Calculated properties

With r2SCAN molecular dynamics, we obtain for one impact of a neutral 8 eV He atom on clean W(100) surface (normal incidence, impact parameters 0.90 Å to top-layer W and 1.31 Å to W at depth 1.5 Å, slab at 0 K, depth measured from the topmost host atom, positive inward) (remark: one trajectory, not a mean) a shortest projectile–atom distance in the 19.8 fs snapshot of 1.74 Å, a shortest projectile–atom distance in the 23.9 fs snapshot of 1.72 Å, a shortest projectile–atom distance in the 31.1 fs snapshot of 2.42 Å, a shortest projectile–atom distance in the 38.1 fs snapshot of 2.75 Å, a shortest projectile–atom distance in the 44.9 fs snapshot of 3.13 Å and a shortest projectile–atom distance in the 51.8 fs snapshot of 3.71 Å. Calculations on one impact of a neutral 14.3 eV Xe atom on clean Pt(111) surface (incidence angle 45° from the surface normal, impact parameters 0.94 and 1.90 Å to two top-layer Pt atoms, slab at 0 K, depth measured from the topmost host atom, positive inward) with r2SCAN molecular dynamics (remark: one trajectory, not a mean) yield a shortest projectile–atom distance in the 90.4 fs snapshot of 2.17 Å, a shortest projectile–atom distance in the 101.5 fs snapshot of 2.06 Å, a shortest projectile–atom distance in the 130.6 fs snapshot of 2.68 Å, a shortest projectile–atom distance in the 170.1 fs snapshot of 2.88 Å, a shortest projectile–atom distance in the 228.3 fs snapshot of 3.89 Å and a shortest projectile–atom distance in the 267.2 fs snapshot of 4.64 Å. With r2SCAN molecular dynamics, we obtain for one impact of a neutral 15 eV Ar atom on bromine-terminated silicon (100) in the 2×1 reconstruction (one Br at each end of every dimer) (incident along the normal, aimed at a point 0.1 Å from the highest atom, which is Br, on a line that passes 0.10 Å from Br 2.1 Å above the top and 0.70 Å from Si at the top, slab at 0 K, depths below the host's highest atom, negative above it) (remark: one trajectory, not a mean) a shortest projectile–atom distance in the 1.3 fs snapshot of 3.90 Å, a shortest projectile–atom distance in the 8.9 fs snapshot of 3.25 Å, a shortest projectile–atom distance in the 16.6 fs snapshot of 2.60 Å, a shortest projectile–atom distance in the 24.8 fs snapshot of 1.99 Å, a shortest projectile–atom distance in the 33 fs snapshot of 1.74 Å and a shortest projectile–atom distance in the 48.1 fs snapshot of 2.63 Å. With r2SCAN molecular dynamics, we obtain for one impact of a neutral 30 eV Ar atom on graphite (0001) (normally incident on a substrate at 0 K, aimed 0.1 Å off the center of the widest hollow among the outermost atoms, along a line 1.32 and 1.36 Å from two top-layer carbon atoms, depths from the outermost substrate atom, negative on the vacuum side) (remark: one trajectory, not a mean) a shortest projectile–atom distance in the 64.2 fs snapshot of 2.93 Å, a shortest projectile–atom distance in the 82.4 fs snapshot of 3.19 Å and a shortest projectile–atom distance in the 98 fs snapshot of 3.58 Å. With r2SCAN molecular dynamics, we obtain for one impact of a neutral 5 eV F atom on clean m-HfO$_{2}$($\bar{1}$11) (incident along the normal, aimed at a point 0.1 Å from the highest Hf atom, on a line that passes 1.69 Å from O at the top and 0.10 Å from Hf 0.9 Å below the top, slab at 0 K, depths below the host's highest atom, negative above it) (remark: one trajectory, not a mean) a shortest projectile–atom distance in the 49.2 fs snapshot of 2.35 Å, a shortest projectile–atom distance in the 60.7 fs snapshot of 2.73 Å and a shortest projectile–atom distance in the 74.4 fs snapshot of 3.22 Å. Calculations on one impact of a neutral 5 eV Cl atom on clean Cu(111) surface (incident perpendicular to a 0 K slab, targeted 0.1 Å from the uppermost Cu atom, undeflected path passing 0.10 Å from a top Cu atom and 1.36 Å from one 2.1 Å below the top, depths positive below and negative above the uppermost host atom) with r2SCAN molecular dynamics (remark: one trajectory, not a mean) yield a shortest projectile–atom distance in the 1.3 fs snapshot of 3.28 Å, a shortest projectile–atom distance in the 11.5 fs snapshot of 2.64 Å, a shortest projectile–atom distance in the 21.1 fs snapshot of 1.98 Å, a shortest projectile–atom distance in the 30.8 fs snapshot of 1.55 Å, a shortest projectile–atom distance in the 41.4 fs snapshot of 2.04 Å and a shortest projectile–atom distance in the 67.6 fs snapshot of 3.15 Å.